First-principles data

At the r²SCAN+rVV10 level, Cs2TaBr2Cl4 in I4/mmm shows a calculated direct gap E_g^dir of 0.22 eV and a bandgap calculated with spin–orbit coupling (SOC) of 0.19 eV.